Calculated properties

## amorphous oxide with a metal composition of In:Ga:Zn = 1:2:1, Ga atom (bonded to 4 O; 3.67 Å from the defect) at an O vacancy holding one H (charge -1; as H on metal; the missing O was bonded to 1 In, 1 Ga and 1 Zn; nearest metals Ga at 1.6 Å, Zn at 1.7 Å, In at 2.5 Å, Zn at 3.2 Å and Ga at 3.2 Å)
HSE06 on r2SCAN geometries results
remark: such values missed their lab check; a learned potential made the glass; metals trap two of the electrons, and in HSE06 such forms are almost never as stable as charge +1
quadrupole coupling C_Q of ⁷¹Ga: -22.4 MHz

## substitutional K on the W site in amorphous Ni<sub>55</sub>W<sub>45</sub>, mean over sites
r2SCAN meta-GGA results
remark: a learned potential made the glass
Bader charge of K: 0.53 e
Bader volume of K: 13.3 Å³
magnetic moment of K: 0 μB
distance from K to its nearest atom: 2.68 Å

## α-quartz germanium dioxide, Hf–Si complex (Hf<sub>Ge</sub>–Si<sub>Ge</sub>), charge +1, spin 1/2, about C1 symmetry, nucleus: O with 1 Si at 1.61 Å and 1 Ge at 1.76 Å, 2.57 Å from the atom with the most spin
DD-PBE0 on HSE06 geometries results
remark: HSE06, which gave the structure, may spread the hole too far
isotropic ¹⁷O hyperfine coupling a: -1.93 MHz
axial ¹⁷O hyperfine coupling b (A∥ = a + 2b): -4.40 MHz
quadrupole coupling eQVzz/h of ¹⁷O: -6.00 MHz
net spin on the atom (in its Voronoi cell): 0.022 electrons

## Cu (copper) (Fm-3m, cubic), random substitution of copper by molybdenum, 5.8 per 100 lattice sites, begun with parallel moments, atoms at rest, averaged over directions, two spin channels in parallel
PBEsol + Kubo-Greenwood results
remark: spin mixing could raise it; relaxed without spin
residual resistivity: 89.6 μΩ cm
residual resistivity per defect concentration: 16 μΩ cm per % of sites

## initially bare NiSi(010), in the setting Pnma, whose b is the shortest axis, after adsorbing 3.5 N per nm², reaction N(g) → N(surface), 1.13 nm² cell
r2SCAN+rVV10 results
remark: not checked against measurements; a rebuilt layer, which a real surface needn't reach; the starting surface has a lower form
mean reaction energy (from zero up to this coverage): -6.03 eV

## tetragonal rutile tin dioxide, Cr incorporated on the Sn sublattice (Cr<sub>Sn</sub>), charge 0, spin 1, about D2h symmetry, nucleus: O with 3 Sn at 2.05 to 2.06 Å, 3.63 Å from the atom with the most spin, mean of 4 alike
r2SCAN on HSE06 geometries results
remark: in a test radical the isotropic part was over 25% off the all-electron value
isotropic ¹⁷O hyperfine coupling a: -0.25 MHz
axial ¹⁷O hyperfine coupling b (A∥ = a + 2b): -0.11 MHz

## GaN(0001), with H on three in four of the top Ga atoms, recoil ejection of H from the surface, kick along the outward normal to the H atom, which has 1 H-Ga bond to the surface and is outermost, 1.05 nm² cell at 0 K
PBEsol on r2SCAN geometries results
remark: not checked against measurements
frozen-atom removal energy (to take neutral H far away with every atom frozen): 3.52 eV

## slab of GaN with Si<sub>3</sub>N<sub>4</sub>-covered polar faces, N atom (bonded to 3 Si at 1.72 to 1.73 Å; 2.8 Å from the defect's centre; 3.5 Å into the amorphous Si3N4 from the interface at the Ga face (0001) of GaN) at an N vacancy (charge +3; 5.1 Å into the amorphous Si3N4 from the interface at the Ga face (0001) of GaN) in a stack
HSE06 hybrid DFT results
remark: one small model of the interface; includes a wider rearrangement of the stack; a lower structure may be missing
intrinsic-atomic-orbital (IAO) charge of N (ground state): -1.11 e

## amorphous oxide with a metal composition of In:Ga:Zn = 3:1:1, In atom (bonded to 5 O and 1 H; to 5 O without the defect; 1.93 Å from the defect) at an O vacancy with one H 3.9 Å away (charge +1; as H on metal; the missing O was bonded to 1 In and 3 Zn; the metals nearest to the vacant site are Zn at 2.0 Å, Zn at 2.1 Å, Zn at 2.4 Å, In at 2.5 Å and In at 3.0 Å)
LAK on r2SCAN geometries results
remark: such values missed their lab check, which had only other elements; a learned potential made the glass
quadrupole coupling C_Q of ¹¹⁵In: 258 MHz

## Hacac adsorbed on Ir(100), Hacac: acetylacetone (enol)
rev-vdW-DF2 results
remark: this method missed its lab check
adsorption energy (negative if bound): -2.25 eV
formation energy (against CH4(g), H2O(g) and H2(g)): 3.05 eV

## SiHCl<sub>2</sub> adsorbed on the CH<sub>3</sub>-precovered, Si-terminated C54-TiSi<sub>2</sub>(111) surface (10.3 CH<sub>3</sub>/nm²), 1.36 nm² cell
rev-vdW-DF2 results
remark: this method missed its lab check on clean surfaces; the surface itself rearranges; includes a transfer of charge that depends on the cell, and is probably overstated; the layer has a lower arrangement that the search missed; may include a further rebuilding of the surface; it binds differently on the clean surface
change in adsorption energy from the clean surface (positive if weaker): 1.60 eV

## Cl/Al(110) at a coverage of 4.4 atoms/nm², recoil ejection of AlCl from the surface, kick along the outward normal to the group fragment of 1 Al and 1 Cl as a whole with ligands that it shared with its neighbours, which has 7 Al-Al, 1 Al-Cl and 1 Cl-Al bonds to the surface and whose Al lies 2.12 Å below the highest atom, 0.90 nm² cell at 0 K, one trajectory after a recoil of 3.208 eV
r2SCAN molecular dynamics results
kinetic energy of the fragment of 1 Al and 1 Cl along the normal (at 186.82 fs): 0.38 eV
kinetic energy of the fragment of 1 Al and 1 Cl along the normal (at 241.36 fs): 0.21 eV